Calculated properties

Cl/Si(001)-(2×1), reaction SiCl2(g) + Cl* → SiCl3* (insertion in a surface bond) at a surface Si atom, A = 2.36 nm² per surface cell; transition-state theory on ωB97M-V//r2SCAN+rVV10 (remark: not checked against measurements); common logarithm of the rate constant in s⁻¹ for the adsorbed reactant to cross the barrier at 800 °C: 9.0
hydroxylated α-cristobalite SiO2(101) with 4.9 single silanols per nm², reaction O-H* + Si(nPr)Cl3 → O-Si(nPr)Cl2* + HCl (first ligand exchange), A = 1.63 nm² per surface cell; transition-state theory on r2SCAN+rVV10 (remark: this method missed its lab check on barriers; a higher saddle may lie on the way); common logarithm of the rate constant in s⁻¹ for the adsorbed reactant to cross the barrier at 300 °C: 4.1; common logarithm of the rate constant in s⁻¹ for the adsorbed reactant to cross the barrier at 400 °C: 5.1
otherwise clean 2×1 surface of fully strained Si0.5Ge0.5(001) on Si, in-plane strain −2.0%, reaction SiHCl2* → SiCl2* + H* (decomposition of an adsorbed fragment; the group's H moves to a surface Si atom that is three or more bonds from its site, and its Si atom bonds to a surface Ge atom that is two bonds from its site) at the two atoms of one dimer (Si-SiHCl2 and Si-H), A = 2.36 nm² per surface cell; transition-state theory on HSE06-D3(BJ)//r2SCAN+rVV10 (remark: r2SCAN+rVV10 missed its lab check on barriers; a lower path may exist; one random arrangement of the alloy; the reference surface relaxed to a lower form); log10 of k in 1/s for the activated step at a temperature of 400 °C: -1.3; log10 of k in 1/s for the activated step at a temperature of 600 °C: 1.9; log10 of k in 1/s for the activated step at a temperature of 800 °C: 3.9; log10 of k in 1/s for the activated step at a temperature of 1000 °C: 5.3